DFT results

In-Ga-O in the amorphous phase (In:Ga at. ratio 2:1), O atom (bonded to 4 In; 2.86 Å from the defect) at an O vacancy holding one H (charge +1; as H on metal; the missing O was bonded to 4 In; nearest metals In at 2.2 Å, In at 2.2 Å, In at 2.4 Å, In at 2.6 Å and In at 3.6 Å)
functional: HSE06 on r2SCAN geometries
remark: such values missed their lab check; a learned potential made the glass
oxygen-17 quadrupolar coupling C_Q: 3.09 MHz

hexagonal niobium disilicide in P6_222, interstitial Pt diffusion
functional: RPBE on r2SCAN geometries
remark: not checked against measurements
migration energy along [100]: 1.52 eV
3D migration barrier: 1.87 eV
solution energy at the highest saddle point, relative to bulk Pt: 3.71 eV

monoclinic hafnium(IV) oxide, Sn replacing Hf neighboring Y replacing Hf (Sn_{Hf}–Y_{Hf}), charge +1, spin 1, about C1 symmetry, nucleus: Y with 7 O at 2.20 to 2.38 Å, part of the defect, 2.25 Å from the atom with the most spin
functional: HSE06
remark: the isotropic part lacks core polarization
A_iso(⁸⁹Y): -2.91 MHz
⁸⁹Y uniaxial hyperfine constant (A∥ − a_iso)/2: -1.34 MHz

β-gallium sesquioxide in C2/m, C replacing O neighboring Zn replacing Ga (C_{O}–Zn_{Ga}), charge 0, at a 3-fold site of O and a 4-fold site of Ga, C1 symmetry, atom: the defect's C, with 1 O, 2 Ga and 1 Zn as neighbours
functional: r2SCAN
largest principal self-force constant with all other atoms frozen: 23.5 eV/Å²
self-force constant along the middle principal axis with the rest of the lattice frozen: 22.2 eV/Å²
lowest eigenvalue of the single-atom Hessian (all other atoms frozen): 12.6 eV/Å²

rhombohedral dibismuth triselenide, B at an interstitial site (B_{i})
functional: r2SCAN+rVV10
shortest B–Se bond length, q = +3: 2.07 angstrom
shortest B–Se bond length, q = +1: 2.08 angstrom

the gas-phase ligand exchange Cu(P(CH3)3)(acac) + AlCl3 → Cu(P(CH3)3)Cl + Al(acac)Cl2, acac: acetylacetonate
functional: ωB97X-D3(BJ)
Cu-Cl distance (new bond, first product): 2.11 angstrom
Mayer's bond order for the new copper-chlorine bond in the first-listed product: 0.97
Hirshfeld stockholder charge on the first product's copper atom: 0.21 e
distance between the newly bonded Al and O atoms in the second product: 1.80 angstrom
Mayer bond order of the second product's new aluminum–oxygen bond: 1.56
Hirshfeld charge of the aluminum atom in the second product: 0.47 e

SiIN(C(CH3)(NCH(CH3)2))(CH(CH3)2)(a) → iPr-amd(a) + SiI(a) over NiSi(010) (Ni/Si-terminated, axes b < a < c), iPr-amd: N,N'-diisopropylacetamidinate
functional: harmonic transition-state theory on optB88-vdW//rev-vdW-DF2
remark: the same calculation in rev-vdW-DF2 missed its lab check on barriers; the surface itself rearranges; only an estimate, as no saddle converged
log10(k_1/s⁻¹), forward step, T = 200 °C: 10.6
log10(k_1/s⁻¹), forward step, T = 300 °C: 11.1
log10(k_1/s⁻¹), forward step, T = 400 °C: 11.4
common logarithm of the rate constant of the back reaction in s⁻¹ per site, at 300 °C and unit coverages: 4.5

(0001) face of 4H-SiC with one hydrogen atom bonded to every surface silicon atom, etch step (*C)3Si• + CH3Cl(g) → (*C)3SiCl + CH3(g) (the dangling bond taking Cl from CH3Cl), 0.98 nm² cell
functional: r2SCAN+rVV10
remark: this method missed its lab check on barriers; on the hexagonally stacked one of this polytype's two terraces; semilocal DFT tends to lower or remove radicals' barriers
activation barrier relative to the adsorbed reactants: 0.08 eV
E_TS (relative to separated reactants): -0.11 eV
E(TS) − E(adsorbed products): 1.18 eV
overall barrier height (greatest energy of any state above any preceding one, desorption steps included): 0.09 eV

the reaction Ru(CO)5* → Ru(CO)4* + CO* on Ru(0001) precovered with 3.8 CO per nm², 1.59 nm² cell
functional: optB88-vdW//rev-vdW-DF2
remark: the same calculation in rev-vdW-DF2 missed its lab check on clean surfaces' barriers; a ligand is bound by another atom than usual; it may split as it lands; the saddle is mainly another motion than the bond's breaking; the top lies below the separated reactants or products
activation energy from the adsorbed reactant: -0.10 eV

unsupported 6-cation-layer (111) slab cleaved from ferroelectric o-HfO2 (Pca21), polar axis c, with 1 × (OH⁻ added on the positive face and H⁺ added on the negative face), doped with 1 La for Hf and 1 interstitial H per 45 Å² cell, dopants in the outermost cation layer at the polarization's positive face
functional: LDA on r2SCAN+rVV10 geometries
remark: the same calculation in r2SCAN+rVV10 missed its lab check; includes a lasting rearrangement of the host
segregation energy relative to the film center (negative if favorable): -2.740 eV per La

Al(CH3)2 adsorbate on the CoAl(110) slab with mixed Al–Co termination and a pre-existing adlayer of 6.6 CO units per nm², 0.91 nm² cell
functional: rev-vdW-DF2
Bader charge on the adsorbate (net): 0.93 e
Δφ on adsorption: -0.42 eV
wavenumber of the stiffest harmonic adsorbate mode: 3017 cm^-1

Hf monomer at a close-packed step on V(110)
functional: r2SCAN+rVV10
remark: this method missed its lab check on barriers
barrier for adatom descent by rolling over the step edge, from the upper-edge site: 1.611 eV
push-out barrier for step descent, from the upper edge: 0.378 eV